Computed values

At the r2SCAN+rVV10 level, AtCl4K [I4/mcm, no. 140] shows a m_e* in the ab plane of 1.7 m₀ and an electron effective mass along c of 0.77 m₀.